Calculated properties

Within HSE06 hybrid DFT, triclinic C17H15N7O [P-1] is found to have a theoretical least direct gap of 3.65 eV and a theoretical band gap with spin-orbit coupling of 3.62 eV. Within r2SCAN meta-GGA, rhombohedral CrMn2GeSe6 [R3] is found to have a log moment slope with log volume of 0.65 and a hydrostatic bulk modulus of 68.6 GPa.